First-principles data

r2SCAN meta-GGA predicts that indium phosphide (InP) (F-43m) (in tension along [110], other stresses relaxed) has an E_strain at tensile strain ε = 1% of 0.7 meV/atom, an E_strain at tensile strain ε = 2.5% of 4.5 meV/atom, an E_strain at tensile strain ε = 5% of 17.1 meV/atom, an E_strain at tensile strain ε = 7.5% of 36.8 meV/atom, an E_strain at tensile strain ε = 10% of 62.2 meV/atom and an E_strain at tensile strain ε = 12.5% of 92.4 meV/atom.
r2SCAN meta-GGA gives an ordered alloy with Ti on 1 of 16 Si sites in Si (Fd-3m) (neutral Si15Ti cell of symmetry F-43m, in tension along [111], other stresses relaxed) an E_strain at tensile strain ε = 15% of 176.3 meV/atom, an E_strain at tensile strain ε = 17.5% of 229.7 meV/atom, an E_strain at tensile strain ε = 18.4% of 250.4 meV/atom, an E_strain at tensile strain ε = 20% of 284.1 meV/atom and an E_strain at tensile strain ε = 22.5% of 335.7 meV/atom.
r2SCAN meta-GGA predicts that barium titanate (BaTiO3) (P4mm) (tetragonal perovskite structure, in shear on (010) along [100], other stresses relaxed) (remark: in r2SCAN the structure is unstable, or nearly so, even before it's strained) has an elastic strain energy per atom at a shear strain of 21% of 232.8 meV/atom and an elastic strain energy per atom at a shear strain of 22.8% of 275.6 meV/atom.
r2SCAN meta-GGA predicts that an ordered substitutional alloy with P occupying 1/4 of the As sites in gallium arsenide (GaAs) (F-43m) (neutral Ga4As3P cell of symmetry P-43m, in tension along [111], other stresses relaxed) has an E_strain at tensile strain ε = 15% of 176.8 meV/atom and an E_strain at tensile strain ε = 17.5% of 222.5 meV/atom.
r2SCAN meta-GGA predicts that strontium titanate (SrTiO3) (Pm-3m) (cubic perovskite structure, in tension along [111], other stresses relaxed) (remark: in r2SCAN the structure is unstable, or nearly so, even before it's strained; run without spin, though a magnetic state lies lower at the highest stress) has an E_strain at tensile strain ε = 15% of 205.5 meV/atom, an E_strain at tensile strain ε = 17.5% of 270.7 meV/atom, an E_strain at tensile strain ε = 20% of 342.4 meV/atom, an E_strain at tensile strain ε = 22.5% of 419.8 meV/atom, an E_strain at tensile strain ε = 25% of 502.2 meV/atom and an E_strain at tensile strain ε = 27.5% of 589.1 meV/atom.
r2SCAN meta-GGA gives silica (SiO2) (P3121) (α-quartz structure, in shear on (01-11) along [-12-1-3], other stresses relaxed) (remark: the indices depend on the axes' setting, which may be turned 180° about c from the usual one) an elastic strain energy per atom at a shear strain of 1.4% of 0.3 meV/atom, an elastic strain energy per atom at a shear strain of 3.5% of 1.7 meV/atom, an elastic strain energy per atom at a shear strain of 7% of 6.4 meV/atom, an elastic strain energy per atom at a shear strain of 10.5% of 14.1 meV/atom, an elastic strain energy per atom at a shear strain of 14% of 24.6 meV/atom and an elastic strain energy per atom at a shear strain of 17.5% of 38.1 meV/atom.
r2SCAN meta-GGA gives NbN (Fm-3m) (in tension along [111], other stresses relaxed) (remark: in r2SCAN the structure is unstable, or nearly so, even before it's strained) an E_strain at tensile strain ε = 1% of 0.6 meV/atom, an E_strain at tensile strain ε = 2.5% of 3.8 meV/atom, an E_strain at tensile strain ε = 5% of 15.8 meV/atom, an E_strain at tensile strain ε = 7.5% of 35.6 meV/atom, an E_strain at tensile strain ε = 10% of 61.5 meV/atom and an E_strain at tensile strain ε = 12.5% of 90.8 meV/atom.
r2SCAN meta-GGA predicts that an ordered substitutional alloy with C occupying 1/8 of the N sites in aluminum nitride (AlN) (P63mc) (wurtzite structure, neutral Al8N7C cell of symmetry Cm, in shear on (10-10) along [-12-10], other stresses relaxed) (remark: the cell distorts with no load, and only one orientation of that was followed) has an elastic strain energy per atom at a shear strain of 21% of 146.1 meV/atom, an elastic strain energy per atom at a shear strain of 22.8% of 166.5 meV/atom and an elastic strain energy per atom at a shear strain of 24.5% of 186.7 meV/atom.
r2SCAN meta-GGA gives boron nitride (BN) (F-43m) (in tension along [111], other stresses relaxed) an E_strain at tensile strain ε = 10% of 132.4 meV/atom, an E_strain at tensile strain ε = 10.6% of 144.8 meV/atom, an E_strain at tensile strain ε = 11.2% of 156.6 meV/atom and an E_strain at tensile strain ε = 12.5% of 176.3 meV/atom.
r2SCAN+rVV10 gives C (P63/mmc) (graphitic structure, in tension along [10-10], other stresses relaxed) an E_strain at tensile strain ε = 15% of 498.7 meV/atom, an E_strain at tensile strain ε = 17.5% of 639.7 meV/atom, an E_strain at tensile strain ε = 20% of 783.9 meV/atom, an E_strain at tensile strain ε = 22.5% of 926.6 meV/atom and an E_strain at tensile strain ε = 25% of 1062.4 meV/atom.
r2SCAN meta-GGA predicts that MoSi2 (I4/mmm) (C11b structure, in compression along [001], other stresses relaxed) (remark: past the first instability in r2SCAN) has a deformation energy (30% compressive strain) of 4274.2 meV/atom.
r2SCAN meta-GGA predicts that tungsten (W) (Im-3m) (in uniaxial strain normal to (100), lateral lattice held) has an E_strain at tensile strain ε = 1.2% of 3.9 meV/atom, an E_strain at tensile strain ε = 3% of 23.5 meV/atom, an E_strain at tensile strain ε = 6% of 87.4 meV/atom, an E_strain at tensile strain ε = 9% of 182.7 meV/atom, an E_strain at tensile strain ε = 12% of 302.0 meV/atom and an E_strain at tensile strain ε = 15% of 438.0 meV/atom.
r2SCAN meta-GGA predicts that silicon carbide (SiC) (P63mc) (4H polytype, in shear on (0001) along [1-100], other stresses relaxed) has an elastic strain energy per atom at a shear strain of 1.4% of 1.1 meV/atom, an elastic strain energy per atom at a shear strain of 3.5% of 6.8 meV/atom, an elastic strain energy per atom at a shear strain of 7% of 27.0 meV/atom, an elastic strain energy per atom at a shear strain of 10.5% of 60.2 meV/atom, an elastic strain energy per atom at a shear strain of 14% of 105.1 meV/atom and an elastic strain energy per atom at a shear strain of 17.5% of 160.6 meV/atom.
r2SCAN meta-GGA predicts that LiNbO3 (R3c) (LiNbO3-type structure, in compression along [10-10], other stresses relaxed) has a deformation energy (0.8% compressive strain) of 0.4 meV/atom, a deformation energy (2% compressive strain) of 2.6 meV/atom, a deformation energy (4% compressive strain) of 10.6 meV/atom, a deformation energy (6% compressive strain) of 24.5 meV/atom, a deformation energy (8% compressive strain) of 45.0 meV/atom and a deformation energy (10% compressive strain) of 72.4 meV/atom.
r2SCAN meta-GGA gives nickel monoaluminide (NiAl) (Pm-3m) (in uniaxial strain normal to (100), lateral lattice held) (remark: run without spin, though a magnetic state lies lower at the highest stress) an E_strain at tensile strain ε = 18% of 184.4 meV/atom.
r2SCAN meta-GGA predicts that RuAl (Pm-3m) (in tension along [211], other stresses relaxed) (remark: run without spin, though a magnetic state lies lower at the highest stress; past the first instability in r2SCAN) has an E_strain at tensile strain ε = 15% of 190.6 meV/atom, an E_strain at tensile strain ε = 17.5% of 241.4 meV/atom, an E_strain at tensile strain ε = 20% of 293.2 meV/atom, an E_strain at tensile strain ε = 22.5% of 344.6 meV/atom, an E_strain at tensile strain ε = 25% of 394.8 meV/atom and an E_strain at tensile strain ε = 27.5% of 443.3 meV/atom.
r2SCAN meta-GGA predicts that HfO2 (P21/c) (baddeleyite structure, axes a < b < c, β = 100°, in tension along [010], other stresses relaxed) has an E_strain at tensile strain ε = 1% of 1.0 meV/atom, an E_strain at tensile strain ε = 2.5% of 6.5 meV/atom, an E_strain at tensile strain ε = 5% of 26.0 meV/atom, an E_strain at tensile strain ε = 7.5% of 57.8 meV/atom, an E_strain at tensile strain ε = 8.8% of 77.8 meV/atom and an E_strain at tensile strain ε = 10% of 100.0 meV/atom.
r2SCAN meta-GGA predicts that copper (Cu) (Fm-3m) (in uniaxial strain normal to (110), lateral lattice held) has an E_strain at tensile strain ε = 1.2% of 1.4 meV/atom, an E_strain at tensile strain ε = 3% of 7.7 meV/atom, an E_strain at tensile strain ε = 6% of 27.5 meV/atom, an E_strain at tensile strain ε = 9% of 56.1 meV/atom and an E_strain at tensile strain ε = 12% of 90.5 meV/atom.
r2SCAN meta-GGA gives TiN (Fm-3m) (in uniaxial strain normal to (100), lateral lattice held) an E_strain at tensile strain ε = 1.2% of 2.6 meV/atom, an E_strain at tensile strain ε = 3% of 15.0 meV/atom and an E_strain at tensile strain ε = 6% of 52.9 meV/atom.
r2SCAN meta-GGA gives WSi2 (I4/mmm) (C11b structure, in hydrostatic tension) (remark: past the first instability in r2SCAN) an elastic strain energy per atom at an average linear strain of 10% of 627.7 meV/atom, an elastic strain energy per atom at an average linear strain of 12% of 844.9 meV/atom and an elastic strain energy per atom at an average linear strain of 14% of 1068.1 meV/atom.
r2SCAN meta-GGA gives gold (Au) (Fm-3m) (in shear on (110) along [001], other stresses relaxed) (remark: past the first instability in r2SCAN) an elastic strain energy per atom at a shear strain of 10.5% of 12.7 meV/atom, an elastic strain energy per atom at a shear strain of 12.2% of 16.5 meV/atom, an elastic strain energy per atom at a shear strain of 14% of 20.3 meV/atom, an elastic strain energy per atom at a shear strain of 15.8% of 24.1 meV/atom and an elastic strain energy per atom at a shear strain of 17.5% of 27.7 meV/atom.
r2SCAN meta-GGA gives aluminum (Al) (Fm-3m) (in shear on (001) along [110], other stresses relaxed) (remark: past the first instability in r2SCAN) an elastic strain energy per atom at a shear strain of 21% of 89.0 meV/atom, an elastic strain energy per atom at a shear strain of 22.5% of 99.1 meV/atom, an elastic strain energy per atom at a shear strain of 24.5% of 113.2 meV/atom and an elastic strain energy per atom at a shear strain of 28% of 136.6 meV/atom.
r2SCAN meta-GGA predicts that silicon nitride (Si3N4) (P63/m) (β-Si3N4-type structure, in compression along [0001], other stresses relaxed) (remark: past the first instability in r2SCAN) has a deformation energy (12% compressive strain) of 316.4 meV/atom, a deformation energy (14% compressive strain) of 449.0 meV/atom, a deformation energy (16% compressive strain) of 612.4 meV/atom, a deformation energy (18% compressive strain) of 810.6 meV/atom, a deformation energy (20% compressive strain) of 1048.4 meV/atom and a deformation energy (22% compressive strain) of 1330.8 meV/atom.
r2SCAN meta-GGA predicts that titanium (Ti) (P63/mmc) (in tension along [0001], other stresses relaxed) (remark: in r2SCAN the structure is unstable, or nearly so, even before it's strained) has an E_strain at tensile strain ε = 15% of 159.1 meV/atom, an E_strain at tensile strain ε = 17.5% of 201.8 meV/atom, an E_strain at tensile strain ε = 20% of 245.4 meV/atom, an E_strain at tensile strain ε = 22.5% of 290.8 meV/atom, an E_strain at tensile strain ε = 25% of 338.4 meV/atom and an E_strain at tensile strain ε = 27.5% of 388.6 meV/atom.
r2SCAN meta-GGA gives ruthenium (Ru) (Fm-3m) (in tension along [111], other stresses relaxed) (remark: past the first instability in r2SCAN) an E_strain at tensile strain ε = 5% of 57.3 meV/atom, an E_strain at tensile strain ε = 7.5% of 121.5 meV/atom, an E_strain at tensile strain ε = 10% of 202.6 meV/atom, an E_strain at tensile strain ε = 12.5% of 295.5 meV/atom, an E_strain at tensile strain ε = 15% of 395.9 meV/atom and an E_strain at tensile strain ε = 17.5% of 499.8 meV/atom.
r2SCAN meta-GGA gives AuAl2 (Fm-3m) (fluorite-type structure, in tension along [100], other stresses relaxed) an E_strain at tensile strain ε = 1% of 0.4 meV/atom, an E_strain at tensile strain ε = 2.5% of 2.6 meV/atom, an E_strain at tensile strain ε = 5% of 10.3 meV/atom, an E_strain at tensile strain ε = 7.5% of 22.6 meV/atom, an E_strain at tensile strain ε = 10% of 39.1 meV/atom and an E_strain at tensile strain ε = 12.5% of 60.1 meV/atom.
r2SCAN meta-GGA predicts that zirconium diboride (ZrB2) (P6/mmm) (AlB2-type structure, in shear on (0001) along [1-100], other stresses relaxed) has an elastic strain energy per atom at a shear strain of 21% of 312.7 meV/atom.
r2SCAN meta-GGA predicts that iridium (Ir) (Fm-3m) (in hydrostatic tension) has an elastic strain energy per atom at an average linear strain of 0.8% of 9.5 meV/atom, an elastic strain energy per atom at an average linear strain of 2% of 56.0 meV/atom, an elastic strain energy per atom at an average linear strain of 4% of 206.2 meV/atom and an elastic strain energy per atom at an average linear strain of 6% of 428.3 meV/atom.
r2SCAN meta-GGA gives Pd2Al3 (P-3m1) (D513 structure, in tension along [0001], other stresses relaxed) an E_strain at tensile strain ε = 1% of 1.2 meV/atom, an E_strain at tensile strain ε = 2.5% of 6.9 meV/atom, an E_strain at tensile strain ε = 5% of 25.4 meV/atom, an E_strain at tensile strain ε = 7.5% of 51.6 meV/atom, an E_strain at tensile strain ε = 10% of 83.1 meV/atom and an E_strain at tensile strain ε = 12.5% of 118.1 meV/atom.
r2SCAN meta-GGA gives GaN (P63mc) (wurtzite structure, in uniaxial strain normal to (0001), lateral lattice held) an E_strain at tensile strain ε = 15% of 237.3 meV/atom.
r2SCAN meta-GGA gives germanium (Ge) (Fd-3m) (in tension along [100], other stresses relaxed) an E_strain at tensile strain ε = 1% of 0.7 meV/atom, an E_strain at tensile strain ε = 2.5% of 4.6 meV/atom, an E_strain at tensile strain ε = 5% of 18.4 meV/atom, an E_strain at tensile strain ε = 7.5% of 41.1 meV/atom, an E_strain at tensile strain ε = 10% of 72.1 meV/atom and an E_strain at tensile strain ε = 12.5% of 110.5 meV/atom.
r2SCAN meta-GGA gives platinum dialuminide (PtAl2) (Fm-3m) (fluorite-type structure, in tension along [110], other stresses relaxed) (remark: past the peak, where the crystal may have given way; past the first instability in r2SCAN) an E_strain at tensile strain ε = 22.5% of 329.4 meV/atom.